DFT results

Q: What does HSE06 give for V(Si)-F(O) in disilicon dinitride oxide in #36 (charge -1, spin 1, about C1 symmetry, nucleus: Si with 1 O at 1.62 Å and 3 N at 1.68 to 1.74 Å, 1.68 Å from the atom with the most spin) (remark: the isotropic part lacks core polarization)?
A: The smallest-magnitude principal value of the ²⁹Si hyperfine tensor is 12.9 MHz, the ²⁹Si principal hyperfine coupling constant (intermediate in magnitude) is 16.8 MHz and the silicon-29 hyperfine interaction along the principal axis of strongest coupling is 17.0 MHz.

Q: What does HSE06 give for V(Si)-Ga(Si) in diamond cubic silicon (charge 0, spin 1/2, about Cs symmetry, nucleus: Si with 4 Si at 2.35 to 2.36 Å, 3.83 Å from the atom with the most spin, mean of 2 alike) (remark: the isotropic part lacks core polarization)?
A: The smallest-magnitude principal value of the ²⁹Si hyperfine tensor is -22.2 MHz, the ²⁹Si principal hyperfine coupling constant (intermediate in magnitude) is -23.1 MHz and the silicon-29 hyperfine interaction along the principal axis of strongest coupling is -36.9 MHz.